DFT results

Be3HgS2Se2 (R3m), (11-20) surface plane, film thickness 5.5 Å
functional: DFT-PBEsol
surface energy: 0.30 J/m2

monoclinic AlGaO3
functional: DFT-PBE
average volume per atom: 10.2 Å³ per atom

molybdenite (moly disulfide) (P6_3/mmc), neutral molybdenum vacancy, S-rich chemical potentials, 24 atoms per supercell, biaxial ε∥ = +1% in (0001)
functional: PBE+D3(BJ)
E_f: 3.90 eV

1T'-TaTe2 (C2/m), neutral O interstitial, 27-atom cell, Te-rich
functional: MACE-MPA-0 (machine-learned potential)
remark: doubtful: it includes the strain energy of another functional's geometry
E_f: -1.14 eV

AlGeNa (P4/nmm), (100) surface plane, film thickness 10.5 Å
functional: MS2
WF: 3.53 eV

La2Si3N4O3 (P-421m), B substituting for Si (next to 4 N), 16.7% B
functional: DFT-PBEsol
total magnetic moment per cell: 0.943 μ_B
largest atomic spin magnetic moment: 0.138 μ_B

HfN2Zr (P-6m2)
functional: DFT-PBE
average volume per atom: 11.9 Å³ per atom

Al3AsIn3P3Sb2 (P31m)
functional: PET-OMat-S (machine-learned potential)
Voigt–Reuss–Hill shear modulus: 27.21 GPa
aggregate Young's modulus Y (VRH): 69.78 GPa
highest phonon frequency at q = 0 for the cell used in the calculation: 335.5 cm^-1
energy relative to the composition-weighted average of InAlPAs and InAlPSb in their P3m1 forms: 1.865 meV/atom

GaAl5N6 (Cm), neutral Al vacancy (site 4 of 5), 36-atom cell
functional: DFT-PBE
avg. 1NN radial relaxation around the defect (+ outward, − inward): 0.210 Å
maximum change in position of a host atom: 0.223 Å

GeSb2Se2Te2 (R-3m)
functional: AM05
remark: doubtful: the average over energy may be far from the value at the Fermi level itself, and can even change the other way
density of states within about 0.4 eV of the Fermi energy: 0.319 states/eV per atom

As2In3Sb (P3m1), (11-20) surface plane, film thickness 4.4 Å
functional: DFT (LDA)
calculated Eg^dir: 1.662 eV

HfZr4CN4 (Cm), neutral N vacancy (site 4 of 4), 30-atom cell
functional: DFT-PBE
avg. 1NN radial relaxation around the defect (+ outward, − inward): 0.066 Å
maximum change in position of a host atom: 0.077 Å